Simulation summary

With r2SCAN+rVV10, we obtain for the band of the O-H stretch of weakly hydrogen-bonded OH bonded to Si (the lower in wavenumber of 2 such; 2 modes per cell) at the reacting site after the step O-SiMe3* + AlCl3 → O-AlCl2* + SiMe3Cl (earlier: SiMe3(NMe2) binds at O-H and loses NMe2 as HNMe2) on Q³ α-cristobalite SiO₂(101) surface (4.9 SiOH nm⁻²) (1.6 nm² surface cell) (remark: such values missed their lab check in r2SCAN+rVV10; the product may have lower forms) a min. harmonic freq. in the band of 3666 1/cm, a highest harmonic frequency in the band of 3701 1/cm, a harmonic infrared absorption frequency for surface-normal polarisation of 3668 1/cm and an infrared absorption wavenumber (harmonic approx., in-plane field) of 3686 1/cm. Calculations on the band of the bend of OH bonded to two Hf (the 4th highest in wavenumber of 5 such; 2 modes per cell) at the reacting site after the step O-H* + (O)2HfCl2* → (O)3HfCl* + HCl (earlier: HfCl4 binds at O-H and loses Cl as HCl, then the grafted group loses Cl as HCl to another O-H; one surface proton had also moved) on hydroxylated m-HfO₂(001) surface at a bridging OH coverage of 7.6 nm⁻² (1.1 nm² surface cell) with r2SCAN+rVV10 (remark: such values missed their lab check in r2SCAN+rVV10; the product may have lower forms) yield a min. harmonic freq. in the band of 821 1/cm, a highest harmonic frequency in the band of 848 1/cm and a harmonic infrared absorption frequency for surface-normal polarisation of 846 1/cm. Calculations on the band of the Zn-O stretch of O bonded to Al and two Zn (2 modes per cell) at the reacting site after the step O-H* + O-AlCl2* → (O)2AlCl* + HCl (earlier: AlCl3 monomer binds at O-H and loses Cl as HCl) on amorphous InGaZnO4 with 6.9 OH per nm² (1.2 nm² cell) with r2SCAN+rVV10 (remark: such values missed their lab check in r2SCAN+rVV10; one small patch, and a learned potential made the glass; other bonds also changed, which the equation doesn't show; the product may have lower forms) yield a min. harmonic freq. in the band of 495 1/cm, a highest harmonic frequency in the band of 509 1/cm, a harmonic infrared absorption frequency for surface-normal polarisation of 499 1/cm and an infrared absorption wavenumber (harmonic approx., in-plane field) of 509 1/cm. With r2SCAN+rVV10, we obtain for the band of the rock of CH3 bonded to O (4 modes per cell) at the reacting site after the step N-H* + Si(nPr)(OMe)3 → N-Si(nPr)(OMe)2* + MeOH on β-Si3N4(0001) with 6.0 NH2 and 6.0 NH per nm² (1.5 nm² cell) (remark: such values missed their lab check in r2SCAN+rVV10; the product may have lower forms) a min. harmonic freq. in the band of 1175 1/cm and a highest harmonic frequency in the band of 1202 1/cm. Calculations on the band of the rock of CH3 bonded to Ir (mixed with the rock of CH3 bonded to Ga; 2 modes per cell) at the reacting site after the step GaMe3 → GaMe2* + Me* on clean Ir(111) (1.0 nm² surface cell) with r2SCAN+rVV10 (remark: such values missed their lab check in r2SCAN+rVV10; the product may have lower forms) yield a min. harmonic freq. in the band of 760 1/cm and a highest harmonic frequency in the band of 765 1/cm. With r2SCAN+rVV10, we obtain for the band of the bend of SnH bonded to three Si (2 modes per cell) at the reacting site before the step H* + H* → H2(g) (at neighbouring atoms of two dimers in one row (Si-H and Sn-H)) on hydrogen-covered 2×1 silicon (001) surface (2.4 nm² surface cell) a min. harmonic freq. in the band of 453 1/cm and a highest harmonic frequency in the band of 459 1/cm. Calculations on the band of the symmetric C-H stretch of CH3 bonded to Si (3 modes per cell) at the reacting site after the step O-H* + SiMe3(NMe2) → O-SiMe3* + HNMe2 on hydroxylated hexagonal La2O3(0001), with 10.0 OH per nm² (1.2 nm² cell) with r2SCAN+rVV10 (remark: such values missed their lab check in r2SCAN+rVV10; one of several forms of this termination; the product may have lower forms) yield a min. harmonic freq. in the band of 2989 1/cm and a highest harmonic frequency in the band of 3002 1/cm. Calculations on the band of the bend of CH bonded to two C and Ru (mixed with the C-C stretch of CH bonded to two C and Ru; the 4th highest in wavenumber of 7 such; 2 modes per cell) at the reacting site after the step Ru(chd)(CO)3 → Ru(chd)(CO)2* + CO (chd = 1,3-cyclohexadiene) on hydroxylated α-Al2O3(0001), with 15.3 bridging OH per nm² (1.4 nm² cell) with r2SCAN+rVV10 (remark: such values missed their lab check in r2SCAN+rVV10; the product may have lower forms) yield a min. harmonic freq. in the band of 1100 1/cm and a highest harmonic frequency in the band of 1126 1/cm. With r2SCAN+rVV10, we obtain for the band of the Si-H stretch of SiH bonded to three C (4 modes per cell) at the reacting site after the step Si-H* + Hf(NMe2)4 → Si-Hf(NMe2)3* + HNMe2 on 4H-SiC(0001) with one Si–H bond at every outermost Si atom (1.0 nm² surface cell) (remark: the product may have lower forms) a min. harmonic freq. in the band of 2136 1/cm, a highest harmonic frequency in the band of 2150 1/cm, a harmonic infrared absorption frequency for surface-normal polarisation of 2150 1/cm and an infrared absorption wavenumber (harmonic approx., in-plane field) of 2145 1/cm. With r2SCAN+rVV10, we obtain for the band of the bend of GeH bonded to Ge and two Si (2 modes per cell) at the reacting site after the step O-H* + SiMe3(NMe2) → O-SiMe3* + HNMe2 on Si₀.₅Ge₀.₅(100) in which the dimer Si carries OH and the dimer Ge carries H, alternating sides along the row (1.2 nm² surface cell) (remark: one random arrangement of the alloy; the product may have lower forms) a min. harmonic freq. in the band of 570 1/cm and a highest harmonic frequency in the band of 599 1/cm. Calculations on the band of the C-C stretch of CH bonded to two C and Ru (mixed with the bend of CH bonded to two C and Ru; the highest in wavenumber of 3 such; 3 modes per cell) at the reacting site after the step RuCp2 → C10H9Ru* + H* (RuCp2 dissociates at a C-H bond of a ring) on p(2×2)-O on Ru(0001) at a quarter monolayer in hcp hollows (1.0 nm² surface cell) with r2SCAN+rVV10 (remark: such values missed their lab check in r2SCAN+rVV10; the product may have lower forms) yield a min. harmonic freq. in the band of 1374 1/cm and a highest harmonic frequency in the band of 1395 1/cm. Calculations on the band of the symmetric N-C stretch of CH3 bonded to N (mixed with the motion of the slab's own bonds; 4 modes per cell) at the reacting site after the step C-H* + Hf(NMe2)4 → C-Hf(NMe2)3* + HNMe2 on diamond (111) slab with every top-layer C capped by a single H (0.9 nm² surface cell) with r2SCAN+rVV10 (remark: the product may have lower forms; less sure, as it couples to atoms that were held) yield a min. harmonic freq. in the band of 963 1/cm, a highest harmonic frequency in the band of 988 1/cm, a harmonic infrared absorption frequency for surface-normal polarisation of 988 1/cm and an infrared absorption wavenumber (harmonic approx., in-plane field) of 965 1/cm.